DFT results

Calculations on the (11-20) surface of hexagonal WC in P-6m2 (5.8 Å film) with GGA-PBE yield a surface energy of 3.75 J/m². In experiments on WC (P-6m2), the mean surface energy is 2.8 J/m². With PBE+D3(BJ), we obtain for the (10-11) surface of ilmenite-type ZnSnO3 in R-3 (8.9 Å film) a surface energy of 1.87 J/m². Calculations on the (110) surface of TiGeSi in F222 (4.2 Å film) with r²SCAN (remark: doubtful: it includes the strain energy of another functional's geometry) yield a surface energy of 1.73 J/m². Calculations on the orthorhombic Nb2AsP(100) surface in Imm2, orthorhombic (6.8 Å film) with PET-OMAD-S (machine-learned potential) yield a surface energy of 2.48 J/m². Calculations on the orthorhombic Ga2InP3(110) surface in Cmc2_1, orthorhombic (3.9 Å film) with LDA (remark: doubtful: it includes the strain energy of another functional's geometry) yield a surface energy of 0.67 J/m². With GGA-PBE, we obtain for the tetragonal FeRuV2(110) surface in P4/mmm, tetragonal (6.2 Å film) (remark: doubtful: it includes the strain energy of another functional's geometry) a surface energy of 2.57 J/m². Calculations on the trigonal In2PSb(11-20) surface in P3m1, trigonal (4.4 Å film) with GGA-PBE yield a surface energy of 0.28 J/m². Calculations on the tetragonal HfSc2SrGe2(100) surface in I4mm, tetragonal (8.5 Å film) with LDA (remark: doubtful: it includes the strain energy of another functional's geometry) yield a surface energy of 1.00 J/m². Calculations on the (100) surface of TaW in Cmmm (8.0 Å film) with LDA yield a surface energy of 3.82 J/m². Calculations on the rhombohedral Al3Ag(010) surface in R-3m, rhombohedral (4.3 Å film) with EAM (force field) yield a surface energy of 1.14 J/m². With GGA-PBE, we obtain for the A-lanthanum oxide(0001) surface (12.1 Å film) (remark: doubtful: it includes the strain energy of another functional's geometry) a surface energy of 0.61 J/m². With PET-OMAD-S (machine-learned potential), we obtain for the (100) surface of tetragonal CsPbBr3 (cesium lead bromide) in I4/mcm, tetragonal (4.1 Å film) a surface energy of 0.19 J/m². With revPBE, we obtain for the rock-salt yttrium antimonide(001) surface in Fm-3m, cubic (12.2 Å film) (remark: doubtful: it includes the strain energy of another functional's geometry) a surface energy of 0.47 J/m². With GGA-PBEsol, we obtain for the α-PbO2-type titanium dioxide(001) surface (9.8 Å film) a surface energy of 1.17 J/m². Experiment gives TiO2 (rutile, P42/mnm) a mean surface energy of 2.2 J/m² (anhydrous surface). With EAM (force field), we obtain for the orthorhombic NiFe5(100) surface in Cmmm, orthorhombic (8.1 Å film) a surface energy of 1.50 J/m². With GGA-PBE, we obtain for the monoclinic NiPdSi2(001) surface in P2_1/m, monoclinic (11.9 Å film) a surface energy of 1.65 J/m².